Simulation summary

Formula	Space group	Case	Method	Remark	Result
HfF4(100)	-	reaction Hf(N2H4)* + N2H4(g) → Hf(N2H4)2* at a top Hf atom (originally bonded to 6 F), A = 1.52 nm² per surface cell	rev-vdW-DF2//r2SCAN+rVV10	not checked against measurements	reaction energy of the ligand uptake step -1.24 eV
aluminium	Fm-3m	atomic carbon adsorbed on the (111) surface, unreconstructed stepped (332) surface with 13.1 Å wide terraces separated by close-packed, {111}-microfaceted B steps, one C every 8.5 Å along the step direction	DFT-PBEsol	the same calculation in r2SCAN+rVV10 missed its lab check; sensitive to the k-mesh	step binding energy (most stable step site vs. most stable terrace site, positive if the step is favored) 0.22 eV; change in step energy per unit length on moving C from the terrace to the step -26 meV/Å; log10 enrichment factor of the preferred step site over the preferred terrace site from dilute-limit Boltzmann statistics at 25 °C 3.8; log10 enrichment factor of the preferred step site over the preferred terrace site from dilute-limit Boltzmann statistics at 200 °C 2.4; log10 enrichment factor of the preferred step site over the preferred terrace site from dilute-limit Boltzmann statistics at 400 °C 1.7